Formula, Symmetry, Case, Theory, Remark, net unpaired spin on all fluorine atoms combined [electrons], net unpaired spin on all gallium atoms combined [electrons], net unpaired spin on all hafnium atoms combined [electrons], net unpaired spin on all oxygen atoms combined [electrons], net unpaired spin on all zirconium atoms combined [electrons]
ordered Hf0.5Zr0.5O2, Pc, "F(O)–Ga(Hf) pair, polar o-phase, (001) planes stacked Hf/Zr/Hf/Zr, q = +1, spin state S = 1/2, O site with a first shell of 2 Hf + 1 Zr at d_avg = 2.11 Å, local symmetry ~C1", PBEsol on HSE06 geometries, "a lower, rearranged state exists", 0.00, -0.01, -0.01, 1.03, -0.02